DFT results

We ran r2SCAN+rVV10 on W4SeS3Te4 in Pm and found that its hole mass (harmonic mean over directions) is 0.760 m_e, its highest zone-centre vibration of the computed cell is 397.4 cm⁻¹ and its energy of mixing from WSTe and WSeTe in the R3m structure is -0.656 meV/atom.
When MgZn5S3Se3 in P3m1 is calculated with PBEsol+D3, the hole mass (harmonic mean over directions) is 0.373 m_e.